Relaxed structures from a DFT study of W on Hf's site near the interface of amorphous HfO2 on monolayer WSe2

They can include metastable forms and reference structures, such as a clean host or a free molecule. Learned potentials proposed many of the starting structures, and made any amorphous part.

A periodic cell (H8Hf49O104Se32W17, charge -1, net moment 1 μB), relaxed in r2SCAN+rVV10:
210
Lattice="13.1978 0 0 0 11.4296 0 0 0 20.1295" pbc="T T T"
Se 5.289 0.684 1.519
Se 8.608 6.392 1.521
Se 8.611 0.645 1.575
Se 11.92 0.66 1.596
Se 0.353 3.494 1.599
Se 3.616 3.462 1.628
Se 6.93 3.492 1.552
Se 10.283 3.492 1.563
Se 1.984 6.362 1.607
Se 5.246 6.368 1.558
Se 11.919 6.356 1.576
Se 0.345 9.221 1.598
Se 10.279 9.241 1.572
Se 3.596 9.283 1.633
Se 6.965 9.266 1.569
Se 1.989 0.628 1.652
W 8.613 2.565 3.213
W 3.63 5.401 3.248
W 6.952 5.436 3.179
W 10.248 5.412 3.208
W 5.285 8.296 3.205
W 8.622 8.285 3.212
W 6.898 11.187 3.239
W 1.973 2.54 3.298
W 5.297 2.504 3.263
W 11.898 2.553 3.269
W 0.337 5.402 3.263
W 1.971 8.263 3.275
W 11.896 8.259 3.251
W 0.318 11.105 3.295
W 10.274 11.133 3.251
W 3.733 11.187 3.29
Se 5.306 6.383 4.833
Se 8.597 0.668 4.897
Se 3.643 3.499 4.928
Se 6.974 3.535 4.858
Se 10.227 3.527 4.896
Se 1.981 6.352 4.92
Se 8.591 6.37 4.854
Se 11.869 6.354 4.918
Se 0.33 9.196 4.948
Se 3.663 9.229 4.921
Se 6.95 9.237 4.872
Se 10.242 9.222 4.914
Se 2.006 0.622 4.953
Se 5.365 0.694 5.034
Se 11.884 0.66 4.955
Se 0.324 3.515 4.951
H 5.884 6.644 7.022
H 2.919 5.791 7.065
H 8.518 7.071 7.29
O 5.499 3.292 7.351
H 0.411 0.347 7.514
O 3.577 6.108 7.702
O 0.161 10.856 7.709
O 0.983 2.063 7.76
O 10.985 2.529 7.801
O 6.194 6.288 7.871
O 8.438 7.737 7.989
W 5.987 1.661 8.193
O 2.845 9.373 8.198
O 4.098 0.956 8.353
O 7.951 1.378 8.461
O 13.122 5.021 8.508
O 1.067 7.665 8.533
Hf 12.718 3.136 8.595
Hf 5.041 4.716 8.733
O 6.092 11.056 8.768
O 11.969 8.643 8.908
O 10.715 6.389 9.035
Hf 2.426 1.891 9.087
O 3.209 3.788 9.106
Hf 3.004 7.5 9.122
Hf 0.684 9.648 9.102
Hf 9.949 2.038 9.336
Hf 10.045 8.255 9.305
Hf 4.117 10.453 9.267
O 5.031 8.493 9.35
Hf 6.871 7.491 9.467
O 8.802 3.759 9.607
Hf 12.77 6.682 9.559
O 5.871 3.023 9.711
O 9.865 11.245 9.682
O 2.13 11.391 9.796
O 8.149 9.206 9.861
Hf 7.807 11.235 9.865
O 11.824 1.334 10.17
O 0.887 2.922 10.212
O 6.512 5.554 10.184
O 4.074 5.983 10.223
O 11.317 3.626 10.325
Hf 9.952 5.186 10.608
O 1.659 6.246 10.59
O 2.28 9.035 10.623
O 8.84 7.037 10.731
O 13.069 10.57 10.915
Hf 7.351 3.296 11.033
Hf 2.42 4.366 10.976
O 8.409 1.45 11.096
O 3.21 2.137 11.117
O 13.151 8.02 11.193
O 10.525 8.999 11.213
O 4.339 10.768 11.325
Hf 11.182 11.136 11.28
O 11.613 6.058 11.401
O 6.429 7.857 11.59
O 7.073 10.511 11.675
Hf 12.678 2.659 11.771
Hf 1.705 10.973 11.827
Hf 5.265 6.071 11.893
O 8.899 4.345 12.135
Hf 1.751 7.732 12.137
Hf 8.479 8.763 12.066
O 6.305 1.901 12.303
Hf 4.401 1.285 12.416
O 0.918 4.232 12.359
O 3.799 4.671 12.389
O 3.857 7.799 12.442
O 6.379 4.45 12.502
O 0.763 1.227 12.639
O 11.243 1.289 12.62
Hf 5.31 9.375 12.596
Hf 11.729 7.654 12.657
O 9.381 10.658 12.877
Hf 7.657 0.515 13.14
O 1.396 9.475 13.161
O 2.963 0.154 13.336
O 11.812 3.713 13.312
O 9.77 8.059 13.514
O 0.46 7.084 13.597
O 5.611 11.291 13.622
O 7.191 8.957 13.715
O 11.961 9.491 13.717
O 8.584 2.247 13.799
Hf 7.858 4.221 13.939
O 3.699 2.462 13.99
Hf 0.062 5.037 14.107
O 7.995 6.224 14.111
O 11.456 6.19 14.149
O 5.254 6.299 14.065
Hf 10.566 2.398 14.206
Hf 4.268 4.353 14.426
Hf 1.874 1.51 14.456
O 2.675 5.608 14.562
O 4.84 8.994 14.616
O 0.688 3.101 14.809
Hf 10.272 9.98 14.776
O 7.687 0.001 15.134
O 10.463 0.585 15.125
O 6.229 3.856 15.06
O 9.62 4.257 15.139
Hf 6.652 7.548 15.088
Hf 0.368 9.332 15.109
Hf 9.77 6.48 15.165
Hf 3.527 7.293 15.246
O 1.195 11.238 15.434
Hf 5.617 10.75 15.573
O 2.186 8.666 15.77
O 10.186 8.311 15.979
O 11.49 2.604 16.081
O 13.161 5.146 16.117
O 11.948 10.18 16.149
O 5.208 7.117 16.415
O 2.276 2.077 16.469
O 4.205 3.998 16.53
O 7.951 6.863 16.457
O 6.662 9.377 16.619
O 6.041 1.144 16.683
O 13.1 7.872 16.662
O 3.994 11.085 16.803
O 8.104 2.872 16.875
Hf 0.231 3.204 16.881
Hf 8.241 0.787 17.005
O 2.961 6.554 17.049
O 9.564 10.643 17.004
Hf 11.4 0.572 17.052
Hf 6.168 3.385 17.064
O 10.194 5.832 17.103
Hf 10.091 3.728 17.25
Hf 1.925 0.129 17.396
O 0.064 1.172 17.578
Hf 12.402 6.149 17.828
Hf 1.711 7.984 17.814
Hf 10.653 8.976 17.847
O 9.95 1.661 17.931
O 6.447 5.129 18.034
Hf 3.183 3.116 18.085
O 11.9 4.114 18.131
Hf 4.719 6.443 18.222
Hf 8.136 6.415 18.336
O 1.377 9.924 18.276
O 1.39 3.764 18.361
Hf 5.037 0.515 18.46
O 7.281 0.039 18.591
O 8.819 8.4 18.633
Hf 6.99 9.415 18.601
O 5.193 2.594 18.659
O 11.554 10.638 18.744
O 3.077 1.128 18.786
O 11.348 7.492 18.845
O 8.995 4.567 18.921
O 0.803 6.602 18.858
O 6.431 7.469 18.916
O 3.604 8.037 18.939
O 3.599 4.957 19.146
O 5.182 10.076 19.149
H 12.452 10.53 19.095
H 4.085 8.876 19.181
H 2.686 5.284 19.277
H 8.496 3.987 19.512

A periodic cell (H8Hf49O104Se32W17, charge -3, net moment 1 μB), relaxed in r2SCAN+rVV10:
210
Lattice="13.1978 0 0 0 11.4296 0 0 0 20.1295" pbc="T T T"
Se 5.335 0.727 1.42
Se 8.671 6.408 1.436
Se 8.669 0.673 1.594
Se 12.008 0.706 1.574
Se 0.436 3.531 1.608
Se 6.96 3.533 1.586
Se 10.338 3.522 1.561
Se 2.05 6.407 1.602
Se 5.304 6.427 1.569
Se 11.985 6.383 1.577
Se 0.408 9.259 1.598
Se 10.338 9.278 1.58
Se 7.049 9.362 1.607
Se 2.078 0.651 1.693
Se 3.719 3.502 1.678
Se 3.651 9.362 1.675
W 8.678 2.595 3.216
W 7.057 5.53 3.174
W 10.279 5.46 3.194
W 8.703 8.221 3.192
W 11.962 8.291 3.245
W 5.344 8.352 3.213
W 10.382 11.188 3.243
W 5.365 2.407 3.303
W 2.041 2.575 3.315
W 11.968 2.583 3.263
W 0.414 5.442 3.267
W 3.683 5.482 3.263
W 2.015 8.295 3.283
W 0.364 11.136 3.301
W 3.878 11.285 3.32
W 6.871 11.351 3.269
Se 7.028 3.594 4.836
Se 5.384 6.445 4.837
Se 7.055 9.312 4.827
Se 8.689 0.698 4.892
Se 3.725 3.548 4.921
Se 10.289 3.569 4.881
Se 2.038 6.401 4.944
Se 8.667 6.391 4.905
Se 11.922 6.383 4.903
Se 3.725 9.29 4.923
Se 10.294 9.256 4.883
Se 2.08 0.647 4.959
Se 11.957 0.709 4.97
Se 0.386 3.553 4.954
Se 0.38 9.229 4.951
Se 5.479 0.756 5.27
H 3.042 5.869 6.946
H 5.942 6.56 7.018
O 5.499 3.345 7.299
H 8.489 7.112 7.258
H 0.404 0.321 7.486
O 3.581 6.081 7.726
O 0.148 10.843 7.724
O 0.964 2.041 7.764
O 10.941 2.541 7.782
W 5.956 1.636 7.949
O 6.208 6.242 7.901
O 8.411 7.741 7.995
O 2.825 9.349 8.208
O 4.079 0.952 8.325
O 7.916 1.352 8.406
O 13.089 4.987 8.544
O 1.047 7.639 8.539
Hf 12.686 3.095 8.583
Hf 5.041 4.669 8.752
O 6.048 11.014 8.817
O 11.947 8.631 8.909
O 10.689 6.379 9.035
Hf 2.417 1.872 9.077
O 3.2 3.767 9.118
Hf 2.994 7.473 9.11
Hf 0.674 9.625 9.098
Hf 9.886 2.031 9.291
Hf 10.021 8.246 9.297
Hf 4.105 10.443 9.267
O 5.011 8.467 9.36
Hf 6.854 7.47 9.47
O 8.759 3.751 9.595
Hf 12.745 6.663 9.558
O 5.85 2.927 9.685
O 9.828 11.245 9.655
Hf 7.754 11.234 9.839
O 2.122 11.381 9.802
O 8.126 9.201 9.871
O 11.813 1.327 10.099
O 0.869 2.904 10.205
O 6.498 5.506 10.213
O 4.064 5.975 10.228
O 11.275 3.606 10.326
Hf 9.919 5.165 10.601
O 1.642 6.227 10.595
O 2.252 9.024 10.631
O 8.814 7.028 10.724
O 13.045 10.559 10.904
Hf 7.278 3.294 11.007
Hf 2.397 4.348 10.972
O 8.34 1.444 11.062
O 3.187 2.122 11.125
O 13.128 8.002 11.193
O 10.505 9 11.208
Hf 11.158 11.143 11.225
O 4.32 10.748 11.334
O 11.581 6.042 11.4
O 6.412 7.839 11.6
Hf 12.654 2.648 11.742
O 7.047 10.5 11.682
Hf 1.678 10.95 11.827
Hf 5.242 6.063 11.903
O 8.858 4.341 12.126
Hf 1.737 7.716 12.135
Hf 8.46 8.766 12.062
O 6.276 1.9 12.333
Hf 4.376 1.261 12.415
O 0.893 4.205 12.352
O 3.768 4.665 12.39
O 11.195 1.298 12.546
O 6.332 4.434 12.525
O 3.839 7.788 12.459
O 0.726 1.206 12.633
Hf 5.299 9.364 12.613
Hf 11.712 7.636 12.656
O 9.355 10.646 12.884
Hf 7.626 0.504 13.143
O 1.37 9.452 13.163
O 2.931 0.138 13.333
O 11.783 3.699 13.288
O 9.753 8.046 13.509
O 0.446 7.034 13.572
O 5.582 11.271 13.638
O 7.185 8.944 13.725
O 8.586 2.225 13.791
O 11.961 9.44 13.754
Hf 7.846 4.202 13.931
O 3.675 2.444 13.987
Hf 0.029 5.013 14.094
O 7.973 6.205 14.131
O 11.432 6.173 14.147
O 5.246 6.292 14.08
Hf 10.561 2.375 14.183
Hf 4.271 4.33 14.417
Hf 1.845 1.496 14.452
O 2.68 5.581 14.574
O 4.841 8.978 14.633
O 0.646 3.073 14.793
Hf 10.259 9.953 14.774
O 10.598 0.54 15.036
O 7.653 0.034 15.137
O 6.224 3.832 15.066
O 9.6 4.239 15.133
Hf 6.647 7.546 15.117
Hf 0.36 9.308 15.137
Hf 9.75 6.464 15.177
Hf 3.53 7.267 15.253
O 1.169 11.229 15.434
Hf 5.594 10.742 15.607
O 2.199 8.651 15.754
O 10.168 8.29 15.989
O 11.463 2.594 16.067
O 13.141 5.12 16.1
O 11.944 10.123 16.209
O 5.204 7.111 16.439
O 2.246 2.073 16.457
O 4.192 3.977 16.518
O 7.943 6.849 16.482
O 13.137 7.809 16.617
O 6.019 1.128 16.725
O 6.651 9.39 16.656
O 3.965 11.088 16.805
O 8.078 2.854 16.872
Hf 0.209 3.185 16.874
O 9.545 10.653 16.891
Hf 11.392 0.561 17.013
Hf 8.203 0.772 17.034
Hf 6.151 3.382 17.078
O 10.198 5.81 17.093
O 2.96 6.532 17.055
Hf 10.068 3.712 17.24
Hf 1.914 0.118 17.394
O 0.039 1.161 17.573
Hf 12.39 6.133 17.808
Hf 1.704 7.954 17.811
O 9.928 1.64 17.892
Hf 10.6 8.993 17.862
O 6.428 5.126 18.041
Hf 3.16 3.117 18.08
O 11.883 4.093 18.116
O 1.378 9.897 18.23
O 1.368 3.771 18.338
Hf 4.704 6.436 18.251
Hf 8.113 6.407 18.377
Hf 5.013 0.526 18.514
O 7.276 0.027 18.63
O 8.79 8.41 18.626
O 5.163 2.608 18.66
Hf 6.948 9.414 18.68
O 3.048 1.135 18.779
O 0.78 6.581 18.849
O 11.355 7.511 18.796
O 11.396 10.695 18.753
O 8.976 4.548 18.901
O 6.413 7.458 18.934
O 3.574 8.014 18.959
O 3.588 4.94 19.148
O 5.128 10.063 19.125
H 4.032 8.856 19.224
H 2.688 5.27 19.342
H 12.15 10.696 19.356
H 8.536 3.994 19.565

A periodic cell (H8Hf49O104Se32W17, charge -2, net moment 2 μB), relaxed in r2SCAN+rVV10:
210
Lattice="13.1978 0 0 0 11.4296 0 0 0 20.1295" pbc="T T T"
Se 5.337 0.718 1.44
Se 8.66 6.416 1.506
Se 8.647 0.656 1.609
Se 11.988 0.686 1.597
Se 0.427 3.514 1.606
Se 6.962 3.516 1.586
Se 10.336 3.512 1.564
Se 2.046 6.391 1.615
Se 5.299 6.421 1.564
Se 11.982 6.375 1.58
Se 0.408 9.246 1.603
Se 7.028 9.333 1.598
Se 10.347 9.261 1.568
Se 2.079 0.642 1.694
Se 3.708 3.487 1.67
Se 3.653 9.349 1.675
W 8.675 2.592 3.222
W 10.299 5.437 3.205
W 7.004 5.498 3.184
W 5.346 8.335 3.221
W 8.709 8.293 3.21
W 5.364 2.423 3.3
W 2.035 2.567 3.315
W 11.96 2.582 3.27
W 0.401 5.421 3.269
W 3.7 5.464 3.264
W 2.017 8.289 3.288
W 11.958 8.282 3.253
W 0.371 11.121 3.306
W 10.355 11.139 3.253
W 3.881 11.268 3.326
W 6.858 11.283 3.274
Se 8.664 0.683 4.894
Se 3.716 3.531 4.928
Se 7.029 3.574 4.85
Se 10.286 3.555 4.896
Se 2.035 6.381 4.933
Se 5.371 6.434 4.853
Se 8.652 6.396 4.865
Se 11.925 6.373 4.914
Se 10.308 9.241 4.918
Se 3.722 9.277 4.932
Se 7.029 9.287 4.866
Se 2.079 0.641 4.962
Se 11.943 0.69 4.962
Se 0.384 3.539 4.961
Se 0.383 9.218 4.958
Se 5.466 0.746 5.235
H 2.987 5.818 7
H 5.915 6.585 7.033
O 5.5 3.348 7.3
H 8.491 7.09 7.274
H 0.402 0.329 7.5
O 3.584 6.088 7.716
O 0.147 10.844 7.713
O 0.96 2.048 7.763
O 10.946 2.538 7.785
O 6.202 6.251 7.901
W 5.954 1.651 7.988
O 8.411 7.741 7.989
O 2.827 9.357 8.199
O 4.076 0.96 8.319
O 7.915 1.36 8.407
O 13.09 4.995 8.529
O 1.049 7.646 8.534
Hf 12.685 3.105 8.591
Hf 5.037 4.679 8.755
O 6.048 11.029 8.813
O 11.948 8.634 8.903
O 10.688 6.383 9.029
Hf 2.413 1.879 9.078
O 3.196 3.776 9.115
Hf 2.994 7.483 9.11
Hf 0.672 9.631 9.097
Hf 9.892 2.033 9.301
Hf 10.022 8.251 9.296
Hf 4.102 10.449 9.265
O 5.012 8.477 9.354
Hf 6.854 7.475 9.473
O 8.762 3.755 9.591
Hf 12.745 6.668 9.554
O 5.85 2.93 9.682
O 9.831 11.246 9.659
Hf 7.759 11.237 9.84
O 2.119 11.386 9.795
O 8.125 9.204 9.863
O 11.806 1.332 10.118
O 0.867 2.91 10.209
O 6.498 5.504 10.21
O 4.067 5.986 10.224
O 11.279 3.614 10.325
Hf 9.92 5.172 10.598
O 1.643 6.233 10.591
O 2.256 9.027 10.624
O 8.811 7.032 10.72
O 13.047 10.564 10.903
Hf 7.285 3.3 11.007
Hf 2.393 4.354 10.974
O 8.351 1.45 11.061
O 3.186 2.125 11.12
O 13.129 8.008 11.189
O 10.505 8.999 11.204
Hf 11.159 11.142 11.237
O 4.316 10.755 11.33
O 11.581 6.05 11.395
O 6.41 7.843 11.595
O 7.049 10.504 11.676
Hf 12.653 2.652 11.752
Hf 1.682 10.96 11.824
Hf 5.24 6.065 11.901
O 8.859 4.343 12.122
Hf 1.736 7.722 12.131
Hf 8.46 8.768 12.058
O 6.28 1.902 12.32
Hf 4.378 1.27 12.413
O 0.892 4.216 12.355
O 3.766 4.671 12.389
O 6.331 4.435 12.522
O 3.838 7.793 12.453
O 0.732 1.215 12.634
O 11.205 1.294 12.571
Hf 5.295 9.369 12.603
Hf 11.711 7.643 12.651
O 9.359 10.652 12.875
Hf 7.631 0.509 13.136
O 1.373 9.462 13.159
O 2.936 0.145 13.333
O 11.787 3.704 13.298
O 9.752 8.05 13.506
O 0.446 7.054 13.581
O 5.588 11.28 13.629
O 7.181 8.95 13.716
O 11.953 9.459 13.735
O 8.581 2.233 13.789
Hf 7.843 4.206 13.928
O 3.677 2.451 13.985
Hf 0.034 5.023 14.099
O 7.975 6.21 14.118
O 11.435 6.179 14.144
O 5.242 6.295 14.074
Hf 10.556 2.383 14.192
Hf 4.267 4.337 14.418
Hf 1.849 1.501 14.451
O 2.675 5.589 14.573
O 4.835 8.985 14.624
O 0.656 3.085 14.8
Hf 10.258 9.962 14.769
O 7.665 0.02 15.133
O 10.534 0.557 15.073
O 6.223 3.839 15.065
O 9.6 4.244 15.133
Hf 6.642 7.546 15.098
Hf 0.357 9.317 15.12
Hf 9.751 6.467 15.166
Hf 3.522 7.277 15.25
O 1.173 11.23 15.432
Hf 5.599 10.746 15.589
O 2.185 8.655 15.762
O 10.172 8.295 15.978
O 11.468 2.599 16.073
O 13.14 5.132 16.108
O 11.939 10.144 16.178
O 5.201 7.118 16.428
O 2.253 2.073 16.459
O 4.195 3.986 16.521
O 7.94 6.857 16.464
O 13.112 7.839 16.644
O 6.655 9.385 16.634
O 6.025 1.132 16.707
O 3.973 11.084 16.804
O 8.087 2.861 16.88
Hf 0.213 3.192 16.876
O 9.55 10.645 16.944
Hf 11.392 0.564 17.028
Hf 8.215 0.776 17.021
Hf 6.155 3.384 17.072
O 10.183 5.818 17.098
O 2.957 6.544 17.055
Hf 10.072 3.717 17.245
Hf 1.918 0.121 17.391
O 0.046 1.165 17.572
Hf 12.393 6.138 17.821
Hf 1.703 7.968 17.815
Hf 10.629 8.98 17.845
O 9.935 1.644 17.91
O 6.435 5.128 18.035
Hf 3.167 3.116 18.078
O 11.884 4.101 18.124
Hf 4.709 6.44 18.236
O 1.375 3.77 18.344
Hf 8.126 6.412 18.348
O 1.371 9.911 18.254
Hf 5.021 0.52 18.492
O 7.277 0.031 18.614
O 8.805 8.404 18.624
Hf 6.968 9.413 18.634
O 5.172 2.603 18.658
O 11.478 10.661 18.748
O 3.057 1.132 18.779
O 11.343 7.496 18.821
O 8.983 4.56 18.917
O 0.787 6.591 18.857
O 6.423 7.462 18.924
O 3.583 8.021 18.959
O 3.594 4.946 19.148
O 5.153 10.064 19.13
H 4.054 8.862 19.209
H 12.334 10.591 19.194
H 2.687 5.276 19.311
H 8.504 3.994 19.54

A periodic cell (H8Hf49O104Se32W17, charge -2), relaxed in r2SCAN+rVV10:
210
Lattice="13.1978 0 0 0 11.4296 0 0 0 20.1295" pbc="T T T"
Se 5.261 0.685 1.404
Se 6.912 3.491 1.535
Se 5.233 6.374 1.531
Se 8.598 6.381 1.491
Se 1.977 0.632 1.643
Se 8.594 0.638 1.565
Se 11.91 0.662 1.585
Se 0.347 3.49 1.593
Se 3.615 3.46 1.625
Se 10.271 3.486 1.554
Se 11.909 6.347 1.567
Se 1.971 6.357 1.593
Se 0.334 9.219 1.581
Se 10.277 9.235 1.553
Se 3.581 9.29 1.615
Se 6.966 9.28 1.555
W 5.29 2.421 3.234
W 8.596 2.561 3.197
W 3.629 5.42 3.231
W 10.23 5.408 3.196
W 6.935 5.451 3.157
W 5.275 8.297 3.176
W 8.633 8.262 3.188
W 11.888 8.256 3.237
W 10.272 11.116 3.236
W 6.806 11.235 3.207
W 1.965 2.543 3.293
W 11.887 2.553 3.261
W 0.328 5.395 3.255
W 1.954 8.262 3.257
W 0.303 11.098 3.281
W 3.769 11.217 3.258
Se 6.941 3.527 4.827
Se 5.297 6.396 4.813
Se 8.572 6.364 4.846
Se 6.945 9.258 4.826
Se 2.012 0.614 4.929
Se 8.565 0.653 4.865
Se 11.87 0.656 4.944
Se 0.316 3.511 4.946
Se 3.664 3.495 4.909
Se 10.205 3.521 4.884
Se 11.855 6.349 4.904
Se 1.975 6.352 4.907
Se 0.321 9.193 4.935
Se 3.658 9.245 4.888
Se 10.232 9.213 4.898
Se 5.334 0.679 5.07
H 5.853 6.764 6.981
H 2.881 5.838 7.067
H 8.517 7.141 7.267
H 0.414 0.364 7.501
O 5.757 3.313 7.515
O 3.554 6.153 7.691
O 0.161 10.876 7.705
O 0.998 2.074 7.756
O 11.013 2.533 7.785
O 6.162 6.404 7.828
O 8.449 7.789 7.986
O 2.848 9.405 8.21
O 7.976 1.381 8.425
O 4.194 1.042 8.488
W 6.044 1.687 8.523
O 13.127 5.05 8.49
O 1.062 7.688 8.533
Hf 12.733 3.164 8.573
Hf 5.047 4.789 8.68
O 6.118 11.069 8.752
O 11.968 8.657 8.916
O 10.709 6.4 9.03
Hf 2.423 1.928 9.101
O 3.198 3.82 9.058
Hf 2.99 7.523 9.134
Hf 0.682 9.669 9.096
Hf 9.988 2.027 9.326
Hf 10.043 8.269 9.318
Hf 4.137 10.467 9.283
Hf 6.865 7.553 9.448
O 5.012 8.526 9.375
O 8.789 3.723 9.594
Hf 12.761 6.696 9.56
O 9.891 11.252 9.666
O 2.15 11.413 9.792
O 5.701 3.163 9.863
O 8.157 9.227 9.894
Hf 7.816 11.282 9.91
O 6.496 5.656 10.115
O 11.856 1.345 10.163
O 0.9 2.95 10.196
O 4.049 5.986 10.232
O 11.325 3.636 10.299
Hf 9.928 5.174 10.593
O 1.651 6.265 10.583
O 2.272 9.05 10.628
O 8.852 7.041 10.742
O 13.075 10.576 10.909
Hf 7.354 3.161 11.009
Hf 2.457 4.391 10.958
O 3.214 2.172 11.131
O 8.534 1.419 11.154
O 13.145 8.02 11.203
O 10.534 9.009 11.227
O 4.351 10.764 11.331
Hf 11.185 11.148 11.273
O 11.592 6.056 11.394
O 6.433 7.876 11.597
O 7.086 10.517 11.711
Hf 12.696 2.668 11.758
Hf 1.714 10.973 11.82
Hf 5.296 6.064 11.864
O 8.92 4.269 12.114
Hf 1.753 7.737 12.141
Hf 8.485 8.764 12.073
O 0.942 4.246 12.344
Hf 4.429 1.287 12.398
O 6.352 1.897 12.396
O 6.421 4.457 12.437
O 3.827 4.671 12.383
O 3.852 7.807 12.456
O 0.782 1.237 12.622
O 11.274 1.292 12.611
Hf 5.319 9.374 12.613
Hf 11.728 7.643 12.659
O 9.401 10.642 12.905
Hf 7.686 0.491 13.191
O 1.401 9.482 13.159
O 2.982 0.163 13.312
O 11.832 3.714 13.301
O 9.779 8.046 13.524
O 0.47 7.084 13.6
O 5.613 11.278 13.647
O 7.208 8.95 13.732
O 11.977 9.467 13.734
O 8.615 2.219 13.851
Hf 7.869 4.197 13.896
O 3.719 2.457 13.979
O 5.275 6.288 14.045
Hf 0.085 5.033 14.098
O 8.009 6.2 14.099
Hf 10.596 2.388 14.201
O 11.472 6.179 14.152
Hf 1.892 1.508 14.444
Hf 4.278 4.351 14.411
O 2.678 5.601 14.544
O 4.856 8.978 14.626
O 0.699 3.091 14.796
Hf 10.291 9.958 14.787
O 6.239 3.838 15.032
O 10.54 0.558 15.099
O 9.628 4.25 15.133
Hf 6.668 7.526 15.084
Hf 0.383 9.316 15.113
Hf 9.779 6.46 15.164
Hf 3.541 7.284 15.226
O 7.702 11.411 15.168
O 1.207 11.236 15.419
Hf 5.625 10.731 15.595
O 2.215 8.666 15.756
O 10.198 8.29 15.994
O 11.5 2.596 16.078
O 13.178 5.129 16.108
O 11.97 10.147 16.178
O 5.218 7.088 16.399
O 2.287 2.071 16.456
O 4.213 3.997 16.516
O 7.963 6.839 16.452
O 13.143 7.834 16.631
O 6.669 9.352 16.633
O 6.051 1.131 16.699
O 3.997 11.079 16.8
O 8.11 2.859 16.883
Hf 0.24 3.191 16.872
Hf 11.417 0.559 17.042
Hf 8.245 0.776 17.035
Hf 6.172 3.369 17.041
O 2.969 6.537 17.027
O 9.579 10.643 16.982
O 10.207 5.819 17.105
Hf 10.097 3.719 17.241
Hf 1.939 0.116 17.381
O 0.076 1.16 17.569
Hf 12.416 6.14 17.811
Hf 1.727 7.964 17.799
O 9.964 1.649 17.923
Hf 10.637 8.975 17.861
O 6.454 5.109 18.018
Hf 3.189 3.109 18.074
O 11.911 4.104 18.12
Hf 4.722 6.417 18.206
O 1.391 9.907 18.25
Hf 8.135 6.393 18.336
O 1.394 3.749 18.354
Hf 5.04 0.512 18.484
O 7.287 0.016 18.61
O 5.193 2.598 18.642
O 8.816 8.383 18.633
Hf 6.977 9.392 18.623
O 3.078 1.124 18.774
O 0.815 6.583 18.844
O 11.382 7.5 18.827
O 11.531 10.644 18.753
O 9.002 4.551 18.913
O 6.429 7.442 18.908
O 3.611 8.008 18.927
O 3.596 4.946 19.135
O 5.163 10.05 19.117
H 12.413 10.542 19.14
H 4.087 8.85 19.171
H 2.686 5.272 19.281
H 8.509 3.975 19.515
